## orthorhombic HfO2 [Pca2_1], argon at an interstitial site
r²SCAN with HSE06 band edges results
unpaired electrons (charge +4): 0.00
unpaired electrons (charge +3): 1
unpaired electrons (charge +2): 0.00
unpaired electrons (charge 0): 0.00
unpaired electrons (charge -1): 1
unpaired electrons (charge -2): 0.00

## beta-NbON, carbon-on-oxygen substitution
r²SCAN with HSE06 band edges results
remark: further charges may be stable
unpaired electrons (charge +4): 0.00
unpaired electrons (charge +2): 0.00
unpaired electrons (charge +1): 1
unpaired electrons (charge -2): 0.00